Calculated properties

| compound | symmetry | case | theory | remark | result | experiment |
|---|---|---|---|---|---|---|
| Pd8InSn2 | Immm | neutral tin vacancy, 33-atom simulation cell | r²SCAN | - | density of states within about 0.4 eV of the Fermi level 0.396 states/eV per atom | - |
| potassium germanium chloride (KGeCl3) | P21/m | - | B3LYP | - | theoretical widest gap near the Fermi level 4.999 eV; theoretical gap between filled and empty levels 4.999 eV | - |
| Sc3Sn4Si | P-6 | - | GGA-PBEsol | doubtful: the cell and its end members may not have kept one structure | energy of mixing from Sc3Si5 and Sc3Sn5 in the P-62m structure 26.79 meV/atom | - |
| Mg3ZnCd2Se3Te3 | Cm | - | MS-B86bl | - | formation energy -0.8 eV per atom | - |
| LaRh2B2N | I4/mmm | nitrogen-site oxygen, on 1 of 5 sublattice sites | HISS | - | density of states within about 0.4 eV of the Fermi level 0.115 states/eV per atom | - |
| Cs2KCr3Te6 | C2/m | - | vdW-DF-cx | - | theoretical band gap 0.4 eV | - |
| InSbSe | Pm | - | rVV10 | - | volume 34 Å³ per atom | - |
| YSc3In2N6 | P-3m1 | neutral N vacancy (next to 3 In and 3 Y), 36-atom cell | r2SCANh | - | theoretical widest gap near the Fermi level 1.312 eV; theoretical gap between filled and empty levels 0.000 eV; largest spin moment on one atom 0.109 μB | - |
| W2MoVTe8 | P3m1 | neutral tungsten vacancy (site 1 of 2), 36-atom cell, chemical potentials of the pure elements | PET-OMat-S (machine-learned potential) | doubtful: it includes the strain energy of another functional's geometry | formation energy 2.1 eV | - |
| MgLaZn2In | I-4m2 | - | r²SCAN | - | density of states within about 0.4 eV of the Fermi level 0.497 states/eV per atom | - |
| W3CoB3 | Cmcm | tungsten-site molybdenum (15-fold site), on 1 of 18 sublattice sites | r²SCAN | - | substitution energy -0.2 eV | - |
| Ba2Sc2Cu2Te3Se3 | Cm | - | HSE | doubtful: it includes the strain energy of another functional's geometry | energy of mixing from BaScCuTe3 and BaScCuSe3 in the Cmcm structure 25.25 meV/atom | - |
| RbAuCdS2 | Pcca | - | DD-RSH-CAM | - | theoretical widest gap near the Fermi level 3.762 eV; theoretical gap between filled and empty levels 3.762 eV | RbAuCdS2 (orthorhombic): band gap 2.81 eV |
| Ta3Mo3S5NSe6 | - | sheet, far pair | LDA | doubtful | work function 6.1 eV | - |
| Hf2FeIn | P4/mmm | (110) face, 4.3 Å thin film | r²SCAN | - | mean distance to the nearest neighbour 2.623 Å; distance between the film's outermost nuclei 2.218 Å; shortest distance between two atoms 2.471 Å | - |
| Y2Co3ZnGe4 | C222 | yttrium-site lutetium, on 1 of 6 sublattice sites | GGA-PBEsol | - | density of states within about 0.4 eV of the Fermi level 0.701 states/eV per atom; spin polarisation near the Fermi level -10.00 %; largest spin moment on one atom 0.570 μB | - |
| Nb5Al | Cmmm | (010) surface, 6.8 Å film | GGA-PBEsol | - | density of states within about 0.2 eV of the Fermi level 1.510 states/eV per atom | - |
| PbBi3Fe3TiO12 | P1 | neutral bismuth vacancy (site 2 of 3), 40-atom simulation cell | r²SCAN | not the ground state | net spin moment of the cell 27 μB; largest spin moment on one atom 3.797 μB | - |
| palmierite-type Ba3Nb2O8 | - | niobium-site selenium, on 1 of 4 sublattice sites | HSE | - | theoretical widest gap near the Fermi level 2.392 eV; theoretical gap between filled and empty levels 1.303 eV; largest spin moment on one atom 0.223 μB | - |
| Y2HfN3 | I4/mmm | yttrium-site bismuth, on 1 of 10 sublattice sites | optB88-vdW | doubtful: it includes the strain energy of another functional's geometry | substitution energy 6.6 eV | - |
| In2Au2Sn | P-3m1 | - | rev-vdW-DF2 | doubtful: it includes the strain energy of another functional's geometry | formation energy -0.1 eV per atom | - |
| Ti3Pt | Pm-3n | titanium-site cadmium, 16.7% Cd substitution | SCAN | - | density of states within about 0.4 eV of the Fermi level 1.010 states/eV per atom | - |
| ordered MoSe1.5Te0.5 | Pm | - | LDA | - | density of states within about 0.2 eV of the Fermi level 0.266 states/eV per atom | - |
| Rb2Te5 | C2/m | neutral Rb vacancy, 28-atom cell, Rb-rich | r²SCAN | - | formation energy 2.9 eV | - |